- α-cristobalite SiO₂ (101) with silanol number αOH = 4.9 nm⁻² (single silanols), N atom (in C4H11NSi; bonded to 2 C and Si; accepting an H bond from O) of the adsorbed product of the step O-SiMe2(NMe2)* + H → O-SiMe2(NMeCH2)* + H2 (earlier: SiMe2(NMe2)2 binds at O-H and loses NMe2 as HNMe2), surface coverage 0.61 nm⁻²: r2SCAN ΔSCF on r2SCAN+rVV10 geometries (remark: not checked against measurements; the product may have lower forms) N 1s core-level shift with respect to N bound to 2 C and Si in gaseous bis(dimethylamino)dimethylsilane 1.10 eV, initial-state component of the N 1s chemical shift with respect to N with one Si and 2 C neighbours in bis(dimethylamino)dimethylsilane vapour 1.78 eV, core-hole screening component of the N 1s XPS chemical shift (relative to N with 2 C and one Si as bonded neighbors in SiMe2(NMe2)2 vapor) -0.68 eV
- β-Si₃N₄, point defect N_Si, charge -3, atom: N with 2 N at 1.48 to 1.62 Å and 1 Si at 1.89 Å, part of the defect: PBEsol ΔSCF on r2SCAN geometries (remark: such values missed their lab check) N 1s BE shift referenced to the mean over N sites in the pristine host -0.71 eV